Computed values

short-circuited Rh/PbTiO3/Rh heterostructure (tetragonal P4mm film, all layers (001)-oriented), 17 cation planes thick, ending in PbO, fcc Rh strained to fit the film, abrupt single-domain model | HSE06 band edges on the r2SCAN+rVV10 line-up (remark: this method missed its lab check) | electron Schottky barrier height with polarization pointing away from the interface 1.50 eV | n-type SBH (polarization into the interface) 1.27 eV | Schottky barrier for holes Φ_Bp (P away from the contact) 1.45 eV | hole SBH at the interface on the head side of the polarization vector 1.68 eV
ferroelectric o-phase (Pca21) ZrO2 (001) layer between two grounded O-terminated RuO2 (100) contacts, 8 cation planes thick, rutile RuO2 strained to fit the film, abrupt single-domain model, polarization counted from cubic fluorite, polarity named as it started | HSE06 band edges on the r2SCAN+rVV10 line-up (remark: this method missed its lab check; the film's middle turned into the tetragonal phase; an electrode reconstructed; sensitive to spin) | electron Schottky barrier height with polarization pointing away from the interface 3.16 eV | n-type SBH (polarization into the interface) 3.22 eV | Schottky barrier for holes Φ_Bp (P away from the contact) 2.60 eV | hole SBH at the interface on the head side of the polarization vector 2.54 eV
zero-bias MIM junction of FE HfO2(001) (Pca2_1) with Mo(110) on both sides, monodomain film of 8 cation layers, body-centered cubic molybdenum strained to match it, abrupt interfaces, cubic fluorite as the nonpolar reference | HSE06 band edges on the r2SCAN+rVV10 line-up (remark: this method missed its lab check) | electron Schottky barrier height with polarization pointing away from the interface 2.44 eV | n-type SBH (polarization into the interface) 2.67 eV | Schottky barrier for holes Φ_Bp (P away from the contact) 3.71 eV | hole SBH at the interface on the head side of the polarization vector 3.49 eV
(0001)-oriented wurtzite Al0.67Sc0.33N between shorted (111)-oriented platinum electrodes, 8 cation layers thick, ordered alloy with minority cations in zigzag chains, fcc Pt strained to match the film, abrupt interfaces, single domain | spin-polarized r2SCAN+rVV10 on geometries relaxed without spin (remark: the same calculation in HSE06 missed its lab check) | electron Schottky barrier height with polarization pointing away from the interface 1.87 eV | n-type SBH (polarization into the interface) 2.22 eV | Schottky barrier for holes Φ_Bp (P away from the contact) 1.48 eV | hole SBH at the interface on the head side of the polarization vector 1.12 eV
ferroelectric o-phase (Pca21) ZrO2 (001) layer between two grounded W-terminated WN (0001) contacts, MFM stack with abrupt interfaces, single-domain FE of 8 cation layers, NiAs-type WN strained to the FE lattice, P counted from nonpolar cubic fluorite | PBEsol on r2SCAN+rVV10 geometries (remark: the same calculation in HSE06 missed its lab check; the electrode is strained by up to 6.8%) | electron Schottky barrier height with polarization pointing away from the interface 1.69 eV | n-type SBH (polarization into the interface) 1.66 eV | Schottky barrier for holes Φ_Bp (P away from the contact) 2.18 eV | hole SBH at the interface on the head side of the polarization vector 2.21 eV
tetragonal-phase (P4mm) KNbO3(001) with SrO-terminated SrVO3(001) top and bottom contacts shorted together, NbO2-terminated film of 17 cation planes, cubic perovskite SrVO3 electrodes coherently strained to the film, sharp interfaces, monodomain | PBEsol on r2SCAN+rVV10 geometries (remark: the same calculation in HSE06 missed its lab check; sensitive to the k-mesh; carriers spilled into the film in r2SCAN+rVV10, so barriers and fields reflect a pinned band edge, not the interface) | electron Schottky barrier height with polarization pointing away from the interface -0.28 eV | n-type SBH (polarization into the interface) -0.40 eV | Schottky barrier for holes Φ_Bp (P away from the contact) 1.82 eV | hole SBH at the interface on the head side of the polarization vector 1.95 eV
polar o-phase (Pca21) Hf0.5Zr0.5O2(001) capacitor with SrO-terminated SrVO3(001) top and bottom electrodes shorted together, 8 cation planes thick, ordered alloy, cubic perovskite SrVO3 strained to fit the film, abrupt single-domain model, polarization counted from cubic fluorite | r2SCAN+rVV10 (remark: the same calculation in HSE06 missed its lab check; the electrode is strained by up to 6.8%; sensitive to spin) | electron Schottky barrier height with polarization pointing away from the interface 1.68 eV | n-type SBH (polarization into the interface) 2.03 eV | Schottky barrier for holes Φ_Bp (P away from the contact) 2.93 eV | hole SBH at the interface on the head side of the polarization vector 2.58 eV
zero-bias MIM junction of FE Hf0.5Zr0.5O2(001) (Pca2_1) with W(110) on both sides, 8 cation planes thick, ordered alloy, bcc W strained to fit the film, abrupt single-domain model, polarization counted from cubic fluorite, with Nb in place of all the outermost cations and 1/2 O added for each outermost cation at its top interface, polarized toward the top interface | LDA on r2SCAN+rVV10 geometries (remark: the same calculation in HSE06 missed its lab check) | electron Schottky barrier height with polarization pointing away from the interface 1.27 eV | n-type SBH (polarization into the interface) 1.25 eV | Schottky barrier for holes Φ_Bp (P away from the contact) 2.72 eV | hole SBH at the interface on the head side of the polarization vector 2.74 eV
FE HfO2(001) (Pca2_1) between Si-terminated MoSi2(001) plates with no voltage across them, 8 cation planes thick, tetragonal MoSi2 strained to fit the film, abrupt single-domain model, polarization counted from cubic fluorite | TASK on r2SCAN+rVV10 geometries (remark: the same calculation in HSE06 missed its lab check) | electron Schottky barrier height with polarization pointing away from the interface 2.38 eV | n-type SBH (polarization into the interface) 3.16 eV | Schottky barrier for holes Φ_Bp (P away from the contact) 3.52 eV | hole SBH at the interface on the head side of the polarization vector 2.75 eV
short-circuited V/BaTiO3/V heterostructure (tetragonal P4mm film, all layers (001)-oriented), 17 cation planes thick, ending in BaO, bcc V strained to fit the film, abrupt single-domain model, polarity named as it started | spin-polarized r2SCAN+rVV10 on geometries relaxed without spin (remark: the same calculation in HSE06 missed its lab check; the electrode is strained by up to 5.9%; the film lost most of its polarization as it relaxed; carriers spilled into the film in r2SCAN+rVV10, so barriers and fields reflect a pinned band edge, not the interface; rough, as the potential in the film isn't linear) | electron Schottky barrier height with polarization pointing away from the interface -0.43 eV | n-type SBH (polarization into the interface) -0.41 eV | Schottky barrier for holes Φ_Bp (P away from the contact) 2.59 eV | hole SBH at the interface on the head side of the polarization vector 2.57 eV
a shorted capacitor of tetragonal (P4mm) PbTiO3 (001) between IrO2-ended SrIrO3(001) electrodes, 17 cation planes thick, ending in PbO, cubic perovskite SrIrO3 strained to fit the film, abrupt single-domain model | PBEsol on r2SCAN+rVV10 geometries (remark: the same calculation in HSE06 missed its lab check; a band edge is near the Fermi level in r2SCAN+rVV10, so carriers may spill into the film) | electron Schottky barrier height with polarization pointing away from the interface 0.90 eV | n-type SBH (polarization into the interface) -0.07 eV | Schottky barrier for holes Φ_Bp (P away from the contact) 0.75 eV | hole SBH at the interface on the head side of the polarization vector 1.73 eV
zero-bias MIM junction of FE Hf0.5Zr0.5O2(001) (Pca2_1) with Mo(110) on both sides, 8-cation-layer monodomain film, cation-ordered, sharp interfaces, bcc Mo electrodes strained to the film lattice, 1/2 excess H per terminal cation at the top interface, P referenced to cubic fluorite and directed toward the top electrode | r2SCAN+rVV10 (remark: the same calculation in HSE06 missed its lab check) | electron Schottky barrier height with polarization pointing away from the interface 1.70 eV | n-type SBH (polarization into the interface) 1.82 eV | Schottky barrier for holes Φ_Bp (P away from the contact) 2.91 eV | hole SBH at the interface on the head side of the polarization vector 2.79 eV